Computed values

crystal	symmetry	method	result
NiNb4Se8	P63/mmc, #194	r²SCAN	magnetization 0.076 T; Fermi-level spin polarization -5 %
Hf2NiCu3	P4mm, #99	r²SCAN	magnetization 0.034 T; Fermi-level spin polarization 9 %
Ti2FeCoSb2	R3m, #160	r²SCAN	magnetization 0.11 T; Fermi-level spin polarization -95 %
CaAg2CuF6	P21/c, #14	r2SCAN+U	magnetization 0.085 T
Pu2ClF6	Immm, #71	r²SCAN	magnetization 0.76 T; Fermi-level spin polarization 100 %
MnSnS3	Pnma, #62	r2SCAN+rVV10	magnetization 0.35 T; Fermi-level spin polarization 81 %
Eu2Cr2O7	C2/m, #12	r2SCAN+U	magnetization 1.12 T; Fermi-level spin polarization 100 %
TiVRhAl	F-43m, #216	r²SCAN	magnetization 0.60 T
Eu2ZnCoO2Se2	P3m1	r²SCAN	magnetization 0.83 T; Fermi-level spin polarization 100 %
Y2MgVO6	R-3, #148	r2SCAN+U	magnetization 0.11 T
LaY2Sn	P4/mmm	r²SCAN	magnetization 0.15 T; Fermi-level spin polarization -5 %
Sr2MgIr2	Immm, #71	r²SCAN	magnetization 0.063 T; Fermi-level spin polarization -28 %
TaV2Se6	C2/m, #12	r2SCAN+rVV10	magnetization 0.17 T; Fermi-level spin polarization 50 %
HfFeB2	Pnma, #62	r²SCAN	magnetization 0.50 T; Fermi-level spin polarization -28 %
PuZrF6	R-3m, #166	r2SCAN+U	magnetization 0.39 T
Ba2SrMg	P4/mmm, #123	r²SCAN	magnetization 0.022 T; Fermi-level spin polarization -15 %
Ir2FeGa	P4/mmm, #123	r²SCAN	magnetization 0.94 T; Fermi-level spin polarization -44 %
Y2CoIr4Si3	P-4m2, #115	r²SCAN	magnetization 0.14 T; Fermi-level spin polarization 2 %
Ba2Ca2Zn	I4/mmm	r²SCAN	magnetization 0.020 T; Fermi-level spin polarization -13 %
ZrNi5	Cmmm	r²SCAN	magnetization 0.18 T; Fermi-level spin polarization -49 %
Hf2MnNi9	P4/mmm, #123	r²SCAN	magnetization 0.45 T; Fermi-level spin polarization -23 %
Sc5HfZn6	Cmmm, #65	r²SCAN	magnetization 0.063 T; Fermi-level spin polarization 1 %
Mn2AlO6	P-31m	r2SCAN+U	magnetization 0.72 T; Fermi-level spin polarization 100 %
LaCr4Se8	R-3m, #166	r²SCAN	magnetization 0.40 T; Fermi-level spin polarization 86 %